r²SCAN+rVV10 predicts that cubic Ga4GeS4 (Pa-3) (temperature: 500) has a lattice thermal conductivity along the most conductive direction at 500 K (BTE, r2SCAN) of 5.01 W/(m·K), an isotope-pure κph at T = 500 K, averaged over directions (BTE, r2SCAN) of 5.07 W/(m·K), a fractional four-phonon contribution to the inverse lifetime of heat-carrying phonons at 500 K from Boltzmann transport theory at the r2SCAN level of 6.5 %, a cutoff MFP giving half of the total lattice thermal conductivity at 500 K by the BTE with the r2SCAN meta-GGA of 164.4 nm, a κ_lat along the a axis at 500 K from the phonon Boltzmann equation in r2SCAN of 5.01 W/(m·K) and a lattice thermal conductivity along the b axis at 500 K (BTE, r2SCAN) of 5.01 W/(m·K).